Calculated properties

## α-cristobalite SiO₂ cut along the (101) plane and hydroxylated to 4.9 Q³ Si–OH groups per nm², etch step (*CH2)SiF3 + HF(g) + H2O(g) → *CH3 + H2O(g) + SiF4(g) (HF breaking the last Si-C back bond, with H2O as the proton's relay), A_cell = 1.63 nm²
HSE06-D3(BJ)//r²SCAN+rVV10 with a CCSD(T) cluster correction results
remark: not checked against measurements
pre-reaction coadsorption energy of the two molecules (negative values indicate binding): -1.27 eV
ΔE (separated reactants → separated products): -1.08 eV
ΔE (separated reactants → adsorbed products): -1.74 eV
total desorption energy of the two gaseous products: 0.66 eV

## single Ir adatom at a close-packed step of Ni(100)
transition-state theory on r²SCAN+rVV10 with RPBE's prefactor results
remark: this method missed its lab check on barriers; the adatom is metastable, as it's lower once it enters or rearranges the surface
per-path rate constant for hopping along the foot of the step at 25 °C: 48 s⁻¹
per-path rate constant for hopping along the foot of the step at 100 °C: 7000 s⁻¹
per-path rate constant for hopping along the foot of the step at 250 °C: 2.1e+06 s⁻¹
per-path rate constant for hopping along the foot of the step at 400 °C: 4.8e+07 s⁻¹

## gaseous Sb(SiMe3)Cl2⁻, doublet, anion of: dichloro(trimethylsilyl)antimony
ωB97X-D3(BJ) results
zero-point vibrational energy (ZPVE): 3.097 eV

## amorphous SiO₂ capped with amorphous ZrO₂, Si atom (bonded to 1 H at 1.44 Å and 3 O at 1.60 to 1.64 Å; bonded to the added H; 3.0 Å into the amorphous SiO2 from the interface) at interstitial H (charge -1; 2.5 Å into the amorphous SiO2 from the interface) in a stack
HSE06 ΔSCF results
remark: atoms' shifts narrowly missed their lab check; one small model of the interface; the frozen core made Si's shifts 12% too large in test molecules; not converged with the cell's size
Si 2p core-level shift relative to the same atom in the defect-free structure: -0.92 eV

## rhombohedral perovskite LaAlO₃, yttrium atom occupying an aluminum lattice site
r²SCAN with HSE06 band edges + a polaron self-interaction correction results
ZPL position for electron capture by a center of charge +1: 4.64 eV
relaxation energy E_rel (electron capture, initial charge +1): 1.20 eV
avg. phonon energy (e⁻ capture at q = +1): 60 meV
lower-bound estimate of the Huang–Rhys parameter S for electron trapping in charge state +1: 20.0
classical barrier height E_b for radiationless electron capture at defect charge +1: 2.46 eV
luminescence band width at 300 K for capture of an electron by the defect with charge +1: 0.70 eV

## clean platinum (111) surface, ordered monolayer of the carboxylic acid C19H38O2 (R-COOH → RCOO* + ½ H2, R = octadecyl), 3.75 molecules per square nanometre, with 1 in the computational cell
BEEF-vdW on rev-vdW-DF2 geometries results
remark: not checked against measurements
average reaction energy per adsorbate (uncoated surface and gas as reference, negative = favourable): -1.00 eV
work function of the bare surface: 5.93 eV

## NH₂ adsorbed on PF₃-precovered Ru(0001) with 2.9 PF₃ per nm², slab cell with a surface area of 1.02 nm²
rev-vdW-DF2 results
remark: this method missed its lab check on clean surfaces
formation energy referenced to gas-phase NH₃ and H₂: -0.82 eV
adsorption energy difference from the bare surface (positive if weaker): -0.07 eV

## interstitial B in the subsurface of Si-terminated PtSi(011), cell axes with b < a < c, 1.3 B/nm², most stable site 2.37–4.73 Å below the surface
rev-vdW-DF2 results
remark: a host atom moved far off its site
lowest of three vibrational eigenfrequencies with only the B atom free to move: 449 cm⁻¹
intermediate frequency among the three frozen-host vibrational modes of the boron atom: 586 cm⁻¹
highest of the three vibrational frequencies of B (host atoms fixed): 628 cm⁻¹

## α-Al₂O₃ (R-3c), nitrogen in an interstitial position, net spin moment: 1 μB for charge +2, 2 μB for charge +1
HSE06 results
remark: the same atoms are lower as another defect; such values missed their lab check
reorganization energy in charge state +2, from the optimized geometry of charge state +1: 2.41 eV

## sinoite (Si₂N₂O), cobalt atom occupying a silicon lattice site, charge state -2, total spin 3/2, approximate point group C1
HSE06 results
net unpaired spin on all cobalt atoms combined: 2.67 electrons
net unpaired spin on all nitrogen atoms combined: 0.19 electrons
net unpaired spin on all oxygen atoms combined: 0.09 electrons
net unpaired spin on all silicon atoms combined: 0.06 electrons

## Mo(CO)₆(ads) → Mo(CO)₅(ads) + CO(ads) on Si-terminated MoSi₂(112) (tetragonal phase) precovered with 4.8×10¹⁴ CH₃ per cm², slab cell with a surface area of 1.65 nm²
harmonic transition-state theory on optB88-vdW//rev-vdW-DF2 results
remark: the same calculation in rev-vdW-DF2 missed its lab check on clean surfaces' barriers; the surface itself rearranges; the layer rearranges into a higher form than its reference, and a lower one may exist; may be too fast, as any rise to the separated fragments isn't counted
log10 of the rate constant of the forward reaction in s⁻¹ at 200 °C: -16.2
log10 of the rate constant of the forward reaction in s⁻¹ at 300 °C: -11.6
log10 of the rate constant of the forward reaction in s⁻¹ at 400 °C: -8.3
log10 γ (reaction probability per gas-phase collision with the surface, no blocking by the layer, 300 °C): -24.3

## diamond cubic Si (Fd-3m), tellurium on a lattice site paired with fluorine in an interstitial position, charge 0, spin 1/2, about C3v symmetry, nucleus: Si with 4 Si at 2.35 to 2.36 Å, 5.78 Å from the atom with the most spin, mean of 3 alike
DD-PBE0 on HSE06 geometries results
remark: the cell is far too small for this state; sensitive to the k-mesh; rough, as it's sensitive to the k-mesh; the isotropic part lacks core polarization
A_iso(²⁹Si): -23.9 MHz
²⁹Si anisotropic hyperfine parameter b (with A∥ = a + 2b): -0.28 MHz